According to SevenNet-0 (machine-learned potential), TaNb$_{3}$C$_{4}$ (Pm$\bar{3}$m, no. 221) (remark: without LO-TO splitting) has a highest Γ-point phonon frequency of 489 cm^-1.

At the rVV10 level, δ-GaSe (P6$_{3}$mc, no. 186) (+2% uniaxial strain along [11-20]) (remark: without LO-TO splitting) shows a highest Γ-point phonon frequency of 285 cm^-1. Measurements on unstrained GaSe (ε, P-6m2) find a highest zone-centre phonon of 308 cm⁻¹ (298 K, A1' mode, Raman).

According to HSE06 hybrid DFT, ScCu$_{4}$Al (F$\bar{4}$3m, no. 216) (remark: without LO-TO splitting) has a highest Γ-point phonon frequency of 325 cm^-1.

According to SevenNet-l3i5 (machine-learned potential), KRb2F3 (I4/mmm) (remark: without LO-TO splitting) has a highest Γ-point phonon frequency of 241 cm^-1.

According to PET-OMat-S (machine-learned potential), Li$_{9}$NS$_{3}$ (Pm$\bar{3}$m, no. 221) (remark: without LO-TO splitting) has a highest Γ-point phonon frequency of 592 cm^-1.

According to r2SCAN meta-GGA, BaCaZn$_{2}$Ge$_{2}$ (P$\bar{3}$m1, no. 164) (on the lattice of BaCaZn2Sn2) (remark: without LO-TO splitting) has a highest Γ-point phonon frequency of 163 cm^-1.

According to HSE06 hybrid DFT, La$_{2}$PtPdP$_{2}$ (P$\bar{6}$m2, no. 187) (-1% biaxial strain in the (0001) plane) (remark: without LO-TO splitting) has a highest Γ-point phonon frequency of 295 cm^-1.

According to r2SCAN meta-GGA, Zr$_{3}$TaC$_{2}$N$_{2}$ (R$\bar{3}$m, no. 166) (-3% biaxial strain in the (0001) plane) (remark: without LO-TO splitting) has a highest Γ-point phonon frequency of 665 cm^-1.

At the DFT (PBEsol) level, BaSn$_{2}$Te$_{3}$ (P$\bar{3}$m1, no. 164) (remark: without LO-TO splitting) shows a highest Γ-point phonon frequency of 133 cm^-1.

At the DFT (PBEsol) level, Ge$_{3}$C (P3m1, no. 156) (remark: without LO-TO splitting) shows a highest Γ-point phonon frequency of 604 cm^-1.

At the r2SCAN meta-GGA level, AlInWO6 (P312, #149) (-1% biaxial strain in the (10-10) plane) (remark: without LO-TO splitting) shows a highest Γ-point phonon frequency of 863 cm^-1.

According to DFT (PBEsol), AuZn$_{3}$ (Pm$\bar{3}$m, no. 221) (on the lattice of AuNi3) (remark: without LO-TO splitting) has a highest Γ-point phonon frequency of 277 cm^-1.

According to r2SCAN meta-GGA, LaYAgZn (F$\bar{4}$3m, no. 216) (remark: without LO-TO splitting) has a highest Γ-point phonon frequency of 127 cm^-1.

According to r²SCAN+D3(BJ), Y3H3I2ClBr3 (Cm) (remark: without LO-TO splitting) has a highest Γ-point phonon frequency of 1145 cm^-1.

According to DFT (PBEsol), KAgH$_{2}$ (C2/m, no. 12) (remark: without LO-TO splitting) has a highest Γ-point phonon frequency of 1211 cm^-1.

According to DFT (PBEsol), Hf$_{2}$TiAl (Fm$\bar{3}$m, no. 225) (remark: without LO-TO splitting) has a highest Γ-point phonon frequency of 273 cm^-1.